r2SCAN run on L12 Al3Zr(111) with a flat, clean surface, slab supercell with a 116 Å² surface area per side (remark: not checked against measurements) finished: fraction of reflected electrons with conserved in-plane wavevector = 1, electron band-switching probability on reflection = 0.23
PBEsol run on indium-doped ZrO2 in the polar Pca2_1 phase, In on 6.25% of cation sites with compensating V_O on 1.56% of O sites, (111)-oriented film, ε = +2% (biaxial), one Zr30In2O63 special quasirandom structure, monodomain, x1 along the long cell axis, x3 along P referenced to fluorite (remark: not checked against measurements) finished: elastic tensor component C44 = 70 GPa, elastic tensor component C55 = 53 GPa, elastic tensor component C66 = 89 GPa
r2SCAN run on GaAs (#216), vacant As site at the As-core 30° Shockley partial dislocation, Burgers vector 1/6⟨112⟩, line along ⟨110⟩, glide plane (111), core structure: glide set, with its core atoms paired along the line, one defect per 16.0 Å of line (remark: not checked against measurements) finished: Fermi level above the bulk VBM at which the defect in the bulk changes between charge states +1 and -1 = 0.57 eV, Fermi level above the bulk VBM at which the defect in the bulk changes between charge states -1 and -3 = 0.81 eV
HSE06 on r²SCAN+rVV10 geometries run on polar orthorhombic (Pca21) Hf0.5Zr0.5O2 with Al on 3.12% of the cation sites and Ta on 3.12% of the cation sites, fully relaxed, one Hf15Zr15AlTaO64 SQS, uniform switching through the tetragonal P4_2/nmc structure (remark: not checked against measurements) finished: ferroelectric switching barrier = 42.8 meV per formula unit
transition-state theory on RPBE//r²SCAN+rVV10 run on Cl-passivated Si0.75Ge0.25(001)-(2×1) strained to the Si lattice constant (−1.0%), reaction GeH4(g) + Cl* → H* + GeH3Cl(g) (exchange with a surface group; the two bonds swap partners) at a surface Si atom, 2.36 nm² slab cell (remark: not checked against measurements; one random arrangement of the alloy) finished: log10 r (r in s⁻¹ per free site), from the gas phase at 1 Torr and 400 °C = -13.6, log10 r (r in s⁻¹ per free site), from the gas phase at 1 Torr and 600 °C = -9.7, log10 r (r in s⁻¹ per free site), from the gas phase at 1 Torr and 800 °C = -7.3, log10 r (r in s⁻¹ per free site), from the gas phase at 1 Torr and 1000 °C = -5.5
rev-vdW-DF2 run on SiHF(ads) → SiF(ads) + H(ads) on tetragonal MoSi2(110) (Mo/Si termination) finished: dTS(Si-H), breaking bond = 3.10 Å, ν‡ (magnitude of the imaginary frequency, fixed slab) = 428 cm^-1, Bader charge on the adsorbate in the transition state (net) = -0.90 e, E_ZPE(TS) − E_ZPE(IS) = -0.03 eV
LDA run on scandium-doped HfO2 in the polar Pca2_1 phase, Sc on 6.25% of cation sites with compensating V_O on 1.56% of O sites, (001) film, εxx = εyy = -3%, single SQS cell (Hf30Sc2O63) (remark: not checked against measurements) finished: lattice parameter a = 5.019 Å, unit-cell dimension along the b axis = 4.827 Å, c-axis length = 5.119 Å
r²SCAN with HSE06 band edges run on zinc-blende GaP (F-43m), Cr on Ga's site (remark: such peaks were too low in GaN; this method missed its lab check on levels) finished: emission peak energy for radiative hole capture in charge state -1 = 1.07 eV
LDA run on wurtzite ZnO with Li on 16.7% of the cation sites and Sc on 16.7% of the cation sites, stress-free, one quasi-random Zn32Li8Sc8O48 cell (remark: not checked against measurements) finished: c-axis longitudinal speed of sound under open-circuit conditions = 5.98 km s⁻¹
binary-encounter-Bethe (BEB) theory on Hartree-Fock orbitals with an ωB97M-V threshold run on gaseous B(NH2)3, name: triaminoborane (remark: not checked against measurements) finished: electron-impact TICS at 70 eV = 9.72 Å², electron-impact TICS at 100 eV = 9.57 Å², electron-impact TICS at 200 eV = 7.71 Å², electron-impact TICS at 500 eV = 4.58 Å², electron-impact TICS at 1000 eV = 2.79 Å²
optB88-vdW//r²SCAN+rVV10 run on bare Ru(0001), reaction HfCl4 → HfCl3* + Cl* at a full inhibitor layer of pivalic acid (bound by tBuCOOH → C5H9O2* + ½ H2; 3.8 per nm²), 1.57 nm² cell (remark: not checked against measurements) finished: reaction energy from the separated reactants to the adsorbed products = -1.25 eV
PBEsol ΔSCF on r²SCAN+rVV10 geometries run on hydroxylated α-Al2O3 (0001) facet with bridge-bonded OH at a surface concentration of 15.3/nm², Al atom (bonded to 3 Cl, and to O of the surface) of intact adsorbed AlCl3, adsorption density 0.73 nm⁻² (remark: its lab check passed, but had no case like this; its calibration, in a metal, may not carry over) finished: EB(Al 2p3/2) (adsorbate-free surface E_vac = 0, calibrated to one experimental line) = 79.39 eV
CCSD(T)//ωB97X-D3(BJ) run on the gas-phase dissociative electron attachment e⁻ + SbO2Cl → SbOCl⁻ + O (remark: not checked against measurements) finished: Eth (thermochemical, 0 K) = 0.43 eV
ωB97M-V/C-PCM//B3LYP-D4 run on cleavage of the Si–Ge bond by aqueous HF2⁻ in the SiH2(OH)-GeH3 cluster model of SiGe, 3 additional explicit water molecules, 1 M etchant, associative mechanism (remark: this method missed its lab check; ωB97M-V's barriers for Ge and SiGe are far above those from measured etch rates) finished: maximum Gibbs energy rise from the reactants or any minimum to a later transition state at 25 °C = 51.6 kJ/mol, log₁₀(k_TST/s⁻¹) per bond (25 °C, [etchant] = 1 M) = 3.7
r²SCAN+rVV10 run on clean Mo(110), I atom (bonded to Hf, and to Mo of the surface) of intact adsorbed HfI4, adsorption density 0.89 nm⁻² (remark: partly dissociated, with a bond stretched by over 18%) finished: r(I-Hf) = 2.86 Å, r(I_ads–Mo_surf) = 2.87 Å, height above the topmost non-hydrogen atom of the adsorbate-free surface = 3.0 Å
harmonic transition-state theory on optB88-vdW//rev-vdW-DF2 run on reaction NiCp(NO)* → Ni(Cp)* + NO* on Ni-terminated δ-Ni2Si(100) (axes b < a < c) (remark: the same calculation in rev-vdW-DF2 missed its lab check on barriers) finished: decadic logarithm of the forward rate coefficient in s⁻¹ at 200 °C = 7.7, decadic logarithm of the forward rate coefficient in s⁻¹ at 300 °C = 8.8, decadic logarithm of the forward rate coefficient in s⁻¹ at 400 °C = 9.6, log10 of the reverse reaction rate per site in s⁻¹ at unit coverages and 300 °C = 7.9, log10 of the reactive sticking coefficient at 300 °C = 0.0
HSE06 run on β-Si3N4 (#176), Au incorporated on the Si sublattice, lowest formation energy configuration for each q (remark: the spin is unsure; not checked against measurements) finished: (−1/−2) thermodynamic transition level above the valence band edge = 2.41 eV, pressure coefficient of the (-1/-2) transition level relative to the valence band maximum = 26 meV/GPa, pressure coefficient of the depth of the (-1/-2) charge transition level below the conduction band edge = -12 meV/GPa
r²SCAN+rVV10 run on YF3 (010), reaction YCl2* + F* → Y vacancy + YFCl2(g) at a top Y atom (originally bonded to 8 F), lateral cell area of 1.66 nm² (remark: not checked against measurements) finished: E_des of the etch product = 6.38 eV
r2SCAN run on In-Ga-Zn oxide (amorphous, 1:2:1 metal atomic ratio), O atom (bonded to 2 Ga and 1 Zn; 3.27 Å from the defect) at interstitial H (charge -1; as H on metal; nearest metals Zn at 1.6 Å, In at 2.2 Å, Ga at 2.2 Å, Ga at 3.3 Å and Zn at 3.6 Å) (remark: such values missed their lab check; a learned potential made the glass; usually not the lowest form at this charge; includes a lasting rearrangement of the glass) finished: ¹⁷O NMR quadrupolar coupling parameter C_Q = 4.00 MHz, electric field gradient asymmetry parameter = 0.20
rev-vdW-DF2 run on Cu-substituted RuAl(100) (Al-terminated, one Al → Cu, site depth 2.8 Å) finished: z(Cu) − z(top atoms of clean surface) = -2.80 Å, off-site displacement of Cu = 0.02 Å, shortest Cu–Ru distance = 2.58 Å, shortest Cu–Al distance = 2.77 Å, Bader charge of the copper atom = 0.04 e, largest atomic displacement in the host lattice = 0.03 Å
ωB97M-V without VV10//ωB97X-D3(BJ) run on gaseous SnH2(thf), name: dihydrido(tetrahydrofuran)tin (remark: not checked against measurements) finished: mean static electronic polarizability volume α′ = 15.2 Å^3
HSE06 run on interstitial O in amorphous InGaZnO4, at a site where it rests at charge 0 as a peroxide ion, with O bonded to Ga at 1.96 Å, Zn at 2.07 Å, In at 2.38 Å, and O bonded to Ga at 2.05 Å, Ga at 2.12 Å, In at 2.38 Å, Fermi level at the conduction band minimum, against ½O2 (remark: a learned potential made the glass; not checked against measurements, and a related check on crystals missed; a single hole may be bound too weakly; one site in one model; includes a lasting rearrangement of the glass) finished: charged-state formation energy (q = -1) = 0.12 eV
LAK ΔSCF on r²SCAN geometries run on amorphous In-Ga-Zn oxide (In:Ga:Zn = 1:1:4), O atom (neighbours Zn at 2.01 Å (which has 4 O), Zn at 2.02 Å (4 O), Zn at 2.05 Å (4 O), Zn at 2.07 Å (4 O); 1.93 Å from the defect) at an O vacancy (charge +2; the missing O was bonded to 4 Zn; nearest metals Zn at 2.0 Å, Zn at 2.1 Å, Zn at 2.2 Å, Zn at 2.8 Å and Zn at 3.3 Å) (remark: not checked against measurements; a learned potential made the glass; without the cell's charged background, about 0.2 eV higher per unit of positive charge) finished: O 1s BE shift vs. mean O BE of the defect-free film = -0.06 eV
PBEsol run on perovskite-type SrTiO3/BaTiO3 superlattice with (111) interfaces, period of 1 + 3 cation planes, relaxed to zero stress (remark: not checked against measurements) finished: energy with respect to 0.25 SrTiO3 + 0.75 BaTiO3 in their perovskite phases = 20.1 meV per formula unit